DFT results

[r2SCAN on r2SCAN+rVV10 geometries] clean NiSi(010) (Pnma setting, b the shortest axis), Si atom (bonded to O and 3 C) of intact adsorbed SiMe3(OH), surface coverage 0.89 nm⁻² (remark: the thin slab distorts; the surface is metastable, as it has a lower form): ground-state QTAIM charge of Si = 2.88 e